| Compound | Symmetry | Theory | Result |
|---|---|---|---|
| Bi₂O₄Zn | C2/m | DFT-r2SCAN | elastic constant (C44) 29.1 GPa; elastic constant (C55) 47.9 GPa; elastic constant (C66) 14.9 GPa; elastic constant (C15) 2.1 GPa; elastic constant (C25) 5.6 GPa; elastic constant (C35) -16.3 GPa |
| AlGa₂O₆Sc | C2/c | DFT-r2SCAN | elastic constant (C11) 278 GPa; elastic constant (C12) 106 GPa; elastic constant (C13) 127 GPa; elastic constant (C22) 295 GPa; elastic constant (C23) 137 GPa; elastic constant (C33) 361 GPa |
| Au₂CNV₆ | P4/mmm | DFT-r2SCAN | elastic constant (C11) 398 GPa; elastic constant (C12) 97.6 GPa; elastic constant (C13) 85.1 GPa; elastic constant (C33) 399 GPa; elastic constant (C44) 117 GPa; elastic constant (C66) 118 GPa |
| Mn₂O₁₃P₄ | P2₁/c | r2SCAN+U | elastic constant (C44) 38.8 GPa; elastic constant (C55) 42.3 GPa; elastic constant (C66) 51.4 GPa; elastic constant (C15) 18.9 GPa; elastic constant (C25) 0.8 GPa; elastic constant (C35) 21.0 GPa |
| CuRh₆Sc₅ | Immm | DFT-r2SCAN | elastic constant (C11) 235 GPa; elastic constant (C12) 121 GPa; elastic constant (C13) 110 GPa; elastic constant (C22) 226 GPa; elastic constant (C23) 117 GPa; elastic constant (C33) 235 GPa |
| O₁₁S₂V₂ | P2₁/c | DFT-r2SCAN | elastic constant (C44) 44.2 GPa; elastic constant (C55) 28.7 GPa; elastic constant (C66) 30.8 GPa; elastic constant (C15) 12.1 GPa; elastic constant (C25) 7.4 GPa; elastic constant (C35) 10.1 GPa |
| AgCoF₃ | P1̄ | r2SCAN+U | elastic constant (C24) 0.8 GPa; elastic constant (C25) -4.1 GPa; elastic constant (C26) 0.3 GPa; elastic constant (C34) 0.1 GPa; elastic constant (C35) -2.1 GPa; elastic constant (C36) -1.1 GPa |
| Ir₃Si₂Y | Imma | DFT-r2SCAN | elastic constant (C11) 432 GPa; elastic constant (C12) 136 GPa; elastic constant (C13) 147 GPa; elastic constant (C22) 387 GPa; elastic constant (C23) 108 GPa; elastic constant (C33) 371 GPa |